Co3ScC in Pm-3m, dilute limit of Al doping by r²SCAN (remark: it replaces Sc; with a chemical potential of -0.83 eV for the replaced atom) -> solution energy referenced to the solute's elemental chemical potential -0.38 eV
beta-Sn in I41/amd, dilute W solute by r²SCAN (remark: it replaces Sn) -> solution energy referenced to the solute's elemental chemical potential 3.00 eV, volume change of the host lattice -8.5 Å³ per solute atom, solute magnetic moment 0.9 μB, strongest solute–vacancy binding energy among neighboring sites -0.06 eV
Ga3Ti2Zr3 in P63/mcm, dilute limit of Te doping by r²SCAN (remark: it replaces Ga; with a chemical potential of -1.44 eV for the replaced atom) -> solution energy referenced to the solute's elemental chemical potential -2.45 eV
FeIr3 in Pm-3m, dilute Mo solute by r²SCAN (remark: it replaces Fe; with a chemical potential of -0.37 eV for the replaced atom) -> solution energy referenced to the solute's elemental chemical potential -1.66 eV
B2 rhodium aluminide in Pm-3m, dilute limit of Mn doping by r²SCAN (remark: it replaces Al; with a chemical potential of -2.33 eV for the replaced atom) -> solution energy referenced to the solute's elemental chemical potential -1.37 eV
Mn2Ge in P63/mmc, dilute B solute on Ge's site by r²SCAN (remark: with a chemical potential of -0.36 eV for the replaced atom) -> solution energy referenced to the solute's elemental chemical potential 0.41 eV
YbLiSb in Pnma, dilute limit of Nb doping by r²SCAN (remark: it replaces Yb; with a chemical potential of -1.77 eV for the replaced atom) -> solution energy referenced to the solute's elemental chemical potential 1.41 eV
α′-CoFe, dilute limit of Nb doping by r²SCAN (remark: it replaces Fe; with a chemical potential of -0.43 eV for the replaced atom) -> solution energy referenced to the solute's elemental chemical potential 0.54 eV